Calculated properties

At the BLYP level, monoclinic TaSbO$_{5}$ (Pm, No. 6) shows an average electron effective mass of 0.45 m_0.
At the GGA-PBEsol level, tetragonal IrScSi$_{3}$ (I4mm, No. 107) (ε_[110] = +1.5%, uniaxial) shows a mean ε$_{trans}$ of -0.517 %.
According to GGA-PBE, Ba2PbSn3O9 (P4/mmm) has a volume per atom of 14.4 Å³/atom.
According to MACE-MPA-0 (machine-learned potential), KLaHf2O6 (P4/mmm) has an elastic stiffness constant C$_{44}$ of 76.81 GPa, a ν (Hill average) of 0.279, a polycrystalline longitudinal elastic wave velocity v$_{l}$ of 6.248 km/s, a transverse sound velocity v$_{t}$ of the polycrystalline aggregate of 3.460 km/s and a Θ$_{D}$ (elastic) of 476.0 K.